Task: estimate the HSE result for Ti on Hf's site next to interstitial O in HfO2 [Pca21] (charge -1, spin 1/2, about C1 symmetry, nucleus: Hf with 8 O at 2.08 to 2.46 Å, 2.09 Å from the atom with the most spin) (remark: this charge is never the stable one; the electron may be partly the host's own; the isotropic part lacks core polarization).
Answer: principal ¹⁷⁷Hf hyperfine value (smallest in size) -22.3 MHz, principal ¹⁷⁷Hf hyperfine value (middle in size) -24.4 MHz and principal ¹⁷⁷Hf hyperfine value (largest in size) -25.2 MHz

Task: estimate the HSE result for the (La$_{Zr}$–Sr$_{Hf}$) defect complex in HZO [Pc] (polar orthorhombic phase, Hf and Zr in alternate (001) planes, charge 0, spin 1/2, about C1 symmetry, nucleus: Hf with 7 O at 2.06 to 2.23 Å, 3.19 Å from the atom with the most spin) (remark: the defect's images may have set the spin's place; the isotropic part lacks core polarization).
Answer: principal ¹⁷⁷Hf hyperfine value (smallest in size) -9.18 MHz, principal ¹⁷⁷Hf hyperfine value (middle in size) -9.58 MHz and principal ¹⁷⁷Hf hyperfine value (largest in size) -10.6 MHz